monoclinic HfO2, Tc on Hf's site, charge +2, spin 1/2, about C1 symmetry, nucleus: Tc with 7 O at 1.82 to 2.27 Å, part of the defect and with the most spin by DD-PBE0 on HSE06 geometries (remark: transition-metal guests' couplings missed their lab check; the orbital term is left out, and may be large) → ⁹⁹Tc dipolar hyperfine constant b (A∥ = a + 2b) 136 MHz